Crystal  Space group  System  measured  Method  Result
orthorhombic SeSiZn  Pmn21  -  -  r2SCAN  crystallographic density Dx 4.36 g/cm^3; E_compound − E_competing phases 93 meV/atom; E_coh 3.36 eV/atom
orthorhombic B5V2  Fmmm  spin-restricted  -  r2SCAN  crystallographic density Dx 4.80 g/cm^3; E_coh 6.30 eV/atom; density of states at the Fermi level 0.349 per eV per atom
monoclinic Fe2LuO5  P21/c  -  -  r²SCAN+U  crystallographic density Dx 6.96 g/cm^3; E_compound − E_competing phases 37 meV/atom
trigonal Co11Ga  P-3m1  -  -  r2SCAN  crystallographic density Dx 9.10 g/cm^3; E_compound − E_competing phases 43 meV/atom; E_coh 4.56 eV/atom; density of states at the Fermi level 0.78 per eV per atom
tetragonal AgOSbTh  P4/nmm  -  -  r2SCAN  crystallographic density Dx 9.65 g/cm^3; E_compound − E_competing phases 24 meV/atom; E_coh 5.45 eV/atom; density of states at the Fermi level 0.01 per eV per atom
triclinic F40LiNi7TiY7  P1  -  -  r²SCAN+U  crystallographic density Dx 3.93 g/cm^3; E_compound − E_competing phases 89 meV/atom
rhombohedral As6Sn5  R-3m  spin-restricted  -  r2SCAN  crystallographic density Dx 6.47 g/cm^3; E_coh 3.06 eV/atom; density of states at the Fermi level 0.257 per eV per atom
orthorhombic O5TaV  Cmcm  -  -  r2SCAN  crystallographic density Dx 4.44 g/cm^3; E_compound − E_competing phases -38 meV/atom; E_coh 6.67 eV/atom
Ba2Sr2Ni8V7MoO32  P1  -  -  r²SCAN+U  crystallographic density Dx 4.95 g/cm^3; E_compound − E_competing phases 22 meV/atom
orthorhombic As6Ca6Cu5Ni  Amm2  -  -  HSE06  crystallographic density Dx 4.81 g/cm^3; E_compound − E_competing phases 172 meV/atom
KMo4Se2S6  P-1  -  -  r2SCAN  crystallographic density Dx 4.26 g/cm^3; E_compound − E_competing phases 51 meV/atom; E_coh 4.48 eV/atom; density of states at the Fermi level 0.18 per eV per atom
orthorhombic Ba4Pd  Cmcm  -  -  r2SCAN  crystallographic density Dx 4.14 g/cm^3; E_compound − E_competing phases 57 meV/atom; E_coh 2.68 eV/atom; density of states at the Fermi level 0.72 per eV per atom
hexagonal Al8B14Hg  P-6m2  -  -  r2SCAN  crystallographic density Dx 4.36 g/cm^3; E_compound − E_competing phases 52 meV/atom; E_coh 5.04 eV/atom; density of states at the Fermi level 0.14 per eV per atom
Ta2CoRu  Fm-3m  -  -  r2SCAN  crystallographic density Dx 14.25 g/cm^3; E_compound − E_competing phases 83 meV/atom; E_coh 6.97 eV/atom; density of states at the Fermi level 0.66 per eV per atom
Y2C3I  C2/m  no spin  -  r²SCAN+rVV10  crystallographic density Dx 4.15 g/cm^3; E_coh 6.04 eV/atom; density of states at the Fermi level 0.233 per eV per atom
CaCu2Te2  R-3m  -  -  optB86b-vdW  crystallographic density Dx 5.86 g/cm^3; E_compound − E_competing phases 94 meV/atom
orthorhombic Ni2B (dinickel boride)  Cmce  -  Ni2B (tetragonal, I4/mcm): density 8.05 g/cm³ (theoretical density from lattice)  r2SCAN  crystallographic density Dx 7.92 g/cm^3; E_compound − E_competing phases 60 meV/atom; E_coh 5.39 eV/atom; density of states at the Fermi level 0.26 per eV per atom
tetragonal Li2NaO4V  I-42m  -  -  r²SCAN+U  crystallographic density Dx 2.80 g/cm^3; E_compound − E_competing phases 12 meV/atom
rhombohedral CuMg2Ni3  R-3m  -  -  r2SCAN  crystallographic density Dx 6.10 g/cm^3; E_coh 3.68 eV/atom; density of states at the Fermi level 0.713 per eV per atom
monoclinic PbS (lead sulfide)  C2/m  -  PbS (Fm-3m): cohesive energy 570 kJ/mol (heats of formation); PbS (cubic, Fm-3m): density 7.61 g/cm³  r²SCAN+rVV10  crystallographic density Dx 5.76 g/cm^3; E_compound − E_competing phases 104 meV/atom; E_coh 3.64 eV/atom
cubic AgRbTe  P213  -  -  PBEsol  crystallographic density Dx 5.12 g/cm^3; E_compound − E_competing phases 51 meV/atom
orthorhombic Al4As9Ga2In3  Imm2  -  -  r2SCAN  crystallographic density Dx 4.76 g/cm^3; E_compound − E_competing phases 10 meV/atom; E_coh 3.44 eV/atom
orthorhombic CsI6RbSn2  Pmn21  -  -  r²SCAN+rVV10  crystallographic density Dx 4.56 g/cm^3; E_compound − E_competing phases 17 meV/atom; E_coh 2.76 eV/atom
Fe2CrO4  Imma  -  -  r²SCAN+U  crystallographic density Dx 5.02 g/cm^3
trigonal BHf2Te2  P-3m1  spin-restricted  -  r²SCAN+rVV10  crystallographic density Dx 9.26 g/cm^3; E_coh 5.72 eV/atom; density of states at the Fermi level 0.237 per eV per atom
L12 trinickel silicide  -  -  density 7.9 g/cm³ (cubic)  r2SCAN  crystallographic density Dx 8.15 g/cm^3; E_compound − E_competing phases -19 meV/atom; E_coh 5.09 eV/atom; density of states at the Fermi level 0.51 per eV per atom
B1 magnesium sulfide  -  -  density 2.68 g/cm³ (cubic, theoretical density), cohesive energy 739 kJ/mol (heats of formation)  r²SCAN+rVV10  crystallographic density Dx 2.69 g/cm^3; E_compound − E_competing phases -847 meV/atom; E_coh 4.14 eV/atom
Zr3Pt2N2  P63/mmc  -  -  r2SCAN  crystallographic density Dx 10.89 g/cm^3; E_compound − E_competing phases 279 meV/atom; E_coh 6.76 eV/atom; density of states at the Fermi level 0.08 per eV per atom
AuCu3-type uranium trialuminide  -  -  density 6.8 g/cm³ (AuCu3 type, X-ray density)  r2SCAN  crystallographic density Dx 6.72 g/cm^3; E_compound − E_competing phases -36 meV/atom; E_coh 4.34 eV/atom; density of states at the Fermi level 0.50 per eV per atom
hexagonal C2MoO2Ti2  P63/mmc  -  -  r2SCAN  crystallographic density Dx 5.34 g/cm^3; E_compound − E_competing phases 86 meV/atom; E_coh 6.83 eV/atom
Rb3Zr2I7  Pmma  -  -  r²SCAN+rVV10  crystallographic density Dx 4.67 g/cm^3; E_compound − E_competing phases 55 meV/atom; E_coh 3.38 eV/atom
rhombohedral SeTeTlY  R-3m  -  -  r²SCAN+rVV10  crystallographic density Dx 6.62 g/cm^3; E_compound − E_competing phases 12 meV/atom; E_coh 4.38 eV/atom